First-principles data

With PBEsol, we obtain for ordered Mg₀.₅Zn₀.₅GeAs₂ (I-4) an electron effective mass of 0.03 mₑ.

With rVV10, we obtain for solid hydrogen peroxide (HO) (at 2 gigapascals) a frequency of the lowest Γ-point optical mode (negative values denote imaginary frequencies) of 110.8 cm^-1.

With PBEsol, we obtain for MgInAlO₄ (R3m) an enthalpy of formation of -2.48 eV atom⁻¹.

With r²SCAN, we obtain for In₂BNP₂ (Cm) (lattice parameters set to Ga₂BNP₂ values) a DOS near E_F (about ±0.2 eV) of 0.029 states/eV per atom.

Calculations on L10 PtPd (P4/mmm) (on the lattice of MnPd) with HSE06 yield a calculated energy gap of 0.00 eV.

With PBEsol, we obtain for Ti5MoC3N3 (P3m1) a cell volume per atom of 9.7 Å³ per atom.

With r²SCAN, we obtain for Zr₆MoSn (Pm-3) an enthalpy of formation of -0.11 eV atom⁻¹.

With LDA, we obtain for Ga₂AlB₂As₅ (Cm) a calculated energy gap of 0.42 eV.